Calculated properties

| formula | space group | case | method | remark | ΔE_rel at q = 0, initial geometry q = -1 [eV] | electron–phonon coupling strength (Huang–Rhys factor) in charge state 0, from the geometry of charge state -1 | energy of the effective phonon mode at charge 0, 1D configuration coordinate for the 0/-1 transition [meV] | ΔE_rel at q = -1, initial geometry q = 0 [eV] | electron–phonon coupling strength (Huang–Rhys factor) in charge state -1, from the geometry of charge state 0 | energy of the effective phonon mode at charge -1, 1D configuration coordinate for the 0/-1 transition [meV] |
|---|---|---|---|---|---|---|---|---|---|---|
| α-quartz SiO2 | P3221, no. 154 | Mg–P complex (MgSi–PSi), net spin 1 μB at charge 0 and 0 μB at charge -1 | DD-r2SCAN | such values missed their lab check | 1.54 | 36 | 36 | 1.72 | 35 | 43 |